{"compound": "lanthanum rhodium indium antimonide La2Rh4InSb3", "space_group": "P-4m2, #115", "method": "r2SCAN meta-GGA", "magnetisation [T]": 0.044, "spin polarisation at Fermi level [%]": 22}
{"compound": "Ni-Ir compound Ni3Ir", "space_group": "Pmm2, #25", "method": "r2SCAN meta-GGA", "magnetisation [T]": 0.71, "spin polarisation at Fermi level [%]": -62}
{"compound": "yttrium zirconium iron boride YZrFe6B4", "space_group": "Pmmm, #47", "method": "r2SCAN meta-GGA", "magnetisation [T]": 0.81, "spin polarisation at Fermi level [%]": -45}
{"compound": "Co-Ga compound Co2Ga", "space_group": "Pnma, #62", "method": "r2SCAN meta-GGA", "magnetisation [T]": 0.99, "spin polarisation at Fermi level [%]": -2}
{"compound": "francium americium fluoride Fr3AmF8", "space_group": "I4/mmm, #139", "method": "r2SCAN meta-GGA", "magnetisation [T]": 0.17}
{"compound": "V5Mn4Ru", "space_group": "P4/mmm", "method": "r2SCAN meta-GGA", "magnetisation [T]": 0.034, "spin polarisation at Fermi level [%]": -2}
{"compound": "lanthanum rhodium germanide La3RhGe", "space_group": "Pnma, #62", "method": "r2SCAN meta-GGA", "magnetisation [T]": 0.063, "spin polarisation at Fermi level [%]": 19}
{"compound": "MgMn5Cr(PO4)6", "space_group": "P1, #1", "method": "r2SCAN+U", "magnetisation [T]": 0.026}
{"compound": "titanium copper silicide Ti2Cu3Si", "space_group": "P63/mmc, #194", "method": "r2SCAN meta-GGA", "magnetisation [T]": 0.40, "spin polarisation at Fermi level [%]": 10}
{"compound": "C6H14Cl2CuN6O4", "space_group": "P21/c", "method": "r2SCAN+rVV10", "magnetisation [T]": 0.037}
{"compound": "ZrNi6Al6", "space_group": "Immm", "method": "r2SCAN meta-GGA", "magnetisation [T]": 0.047, "spin polarisation at Fermi level [%]": 25}
{"compound": "Ni3TiSn2(PO4)6", "space_group": "R3, #146", "method": "r2SCAN+U", "magnetisation [T]": 0.054}
{"compound": "CsUPuO6", "space_group": "Imma", "method": "r2SCAN+U", "magnetisation [T]": 0.20}
{"compound": "Sc12RhIn3", "space_group": "P4/mmm", "method": "r2SCAN meta-GGA", "magnetisation [T]": 0.19, "spin polarisation at Fermi level [%]": 46}
{"compound": "niobium cobalt gallium boride Nb2Co5GaB2", "space_group": "P4/mbm, #127", "method": "r2SCAN meta-GGA", "magnetisation [T]": 0.44, "spin polarisation at Fermi level [%]": 50}
{"compound": "Mg-Ni compound MgNi7", "space_group": "Fm-3m, #225", "method": "r2SCAN meta-GGA", "magnetisation [T]": 0.54, "spin polarisation at Fermi level [%]": -64}
{"compound": "sodium uranium hafnium selenide Na2UHf2Se6", "space_group": "C2/m, #12", "method": "r2SCAN+rVV10", "magnetisation [T]": 0.15, "spin polarisation at Fermi level [%]": -4}
{"compound": "ordered Ni3Sn0.75Ge0.25", "space_group": "P4/mmm, #123", "method": "r2SCAN meta-GGA", "magnetisation [T]": 0.032, "spin polarisation at Fermi level [%]": -48}
{"compound": "Cs4NaHg3F12", "space_group": "Im-3m", "method": "r2SCAN meta-GGA", "magnetisation [T]": 0.031, "spin polarisation at Fermi level [%]": -94}
{"compound": "τ-boride Ni21Sn2B6", "method": "r2SCAN meta-GGA", "magnetisation [T]": 0.059, "spin polarisation at Fermi level [%]": -15}
{"compound": "Fe-Pd-Pt compound FePd5Pt6", "space_group": "Cmmm, #65", "method": "r2SCAN meta-GGA", "magnetisation [T]": 0.47, "spin polarisation at Fermi level [%]": -30}
{"compound": "potassium silver zirconium fluoride K3Ag2Zr4F23", "space_group": "P21/c, #14", "method": "r2SCAN meta-GGA", "magnetisation [T]": 0.052}
{"compound": "C12H24Cl4CuN6O8S2", "space_group": "P-1, #2", "method": "r2SCAN+rVV10", "magnetisation [T]": 0.021}
{"compound": "Sc-Fe-Ir compound Sc2Fe3Ir", "space_group": "R-3m, #166", "method": "r2SCAN meta-GGA", "magnetisation [T]": 0.84, "spin polarisation at Fermi level [%]": -29}